Formula  Space group  Method  Absorption of a small sphere in water (400 to 700 nm) [μm²/μm³]  Absorption of a small sphere in water (700 to 1350 nm) [μm²/μm³]
rhombohedral YAu4Zn3  R-3m, rhombohedral  DFT-r2SCAN  19  2.8
tetragonal ordered W0.75Mo0.25Cr  P4/mmm, tetragonal  DFT-r2SCAN  8.3  3.4
Pd6GaBi  P4/mmm  DFT-r2SCAN  11  2.6
tetragonal Sr2Pd4AgGe3  P-4m2, tetragonal  DFT-r2SCAN  32  5.8
hexagonal BaMg6Sn4  P-6m2, hexagonal  DFT-r2SCAN  8.7  4.9
Ag2Au2Zn3  C2/m  DFT-r2SCAN  16  1.8
La2Ni6Al  P-3m1  DFT-r2SCAN  15  4.0
orthorhombic Ti4NbB6  Cmmm, orthorhombic  DFT-r2SCAN  13  5.0
Sc5MgCu4  P4/mmm  DFT-r2SCAN  28  7.9
monoclinic Ca3Cu3Al8  C2/m, monoclinic  DFT-r2SCAN  13  4.2
hexagonal CaMg2Zn3  P6_3/mmc, hexagonal  DFT-r2SCAN  11  3.0
hexagonal PdCd2In  P6_3/mmc, hexagonal  DFT-r2SCAN  13  4.7
cubic Ca12Zn6Sn  Im-3, cubic  DFT-r2SCAN  34  6.1
tetragonal Sc3Pd4Al  I4/mmm, tetragonal  DFT-r2SCAN  30  4.7
tetragonal Y3MgPt12  P4/mmm, tetragonal  DFT-r2SCAN  9.3  6.0
Mg5InGa  P4/mmm  DFT-r2SCAN  9.3  3.6